Calculated properties

With GGA-PBEsol, we obtain for a sheet of TiTe2 an electron work function of 4.8 eV.
With GGA-PBEsol, we obtain for a (001) surface slab of MgAg2 (approximately 10 Å in thickness, {0001}-oriented in the parent hexagonal frame, mercury in place of the outermost silver) (remark: doubtful: the cells may differ in a second way, such as a distortion that only some of them made, so their differences needn't come from the stated change) an electron work function of 4.1 eV.
With optB88-vdW, we obtain for the (010) surface of HfZr2N3 (space group C2/m) (14.4 Å film) an electron work function of 3.5 eV.
With rev-vdW-DF2, we obtain for the AlB2-type TaB2 (11-20) surface (space group P6/mmm) (9.3 Å thick layer) an electron work function of 5.1 eV. Experimentally, TaB2 (P6/mmm) has a work function of 4.09 eV (298 K).
Calculations on the neutral Sb_Se defect (next to 1 Bi and 5 Sb) in a sheet of BiSb3Se2Te4 (20-atom host supercell) with GGA-PBE yield an electron work function of 4.9 eV.
Calculations on a (100) surface slab of TaAl3 (≈8-Å-thick layer) with GGA-PBEsol yield an electron work function of 4.2 eV.
Calculations on the Sn3PtTe8 (10-10) surface (space group P-3m1) (7.4 Å thick layer) with GGA-PBE yield an electron work function of 4.8 eV.
Calculations on the HfCoNiSi2 (100) surface (space group I-4m2) (7.4 Å thick layer) with GGA-PBEsol yield an electron work function of 4.5 eV.
Calculations on the Cl_Se defect (next to 1 Pt and 2 Zr) in a sheet of ZrPtS2Se2 (25% Cl-doped) with SCAN (remark: doubtful) yield an electron work function of 6.0 eV.
With rVV10, we obtain for the SnGe (0001) surface (space group R-3m) (d_slab = 14.1 Å, hydrogen termination) an electron work function of 4.6 eV.
With r²SCAN, we obtain for the SiC (11-20) surface (space group R3m) (7.7 Å thick layer) an electron work function of 4.9 eV. In experiments on SiC (phase not stated), the work function is 3.5 eV (effective Richardson value, thermionic emission).
With GGA-PBE, we obtain for the Pb6S5Se (100) surface (space group C2/m) (6.4 Å thick layer) an electron work function of 4.2 eV.
Calculations on the B2 WMo (110) surface (space group Pm-3m) (17.8 Å thick layer) with rev-vdW-DF2 yield an electron work function of 4.9 eV.
With optB86b-vdW, we obtain for the (110) surface of FeCo2NiB2 (space group Fmm2) (7.2 Å film) an electron work function of 4.8 eV.
Calculations on the Hf2Zr2CN3 (11-20) surface (space group P-3m1) (4.7 Å thick layer) with GGA-PBEsol yield an electron work function of 3.6 eV.
Calculations on the theta-Al2Cu (100) surface (12.1 Å thick layer) with PBEsol+D3(BJ) yield an electron work function of 4.4 eV.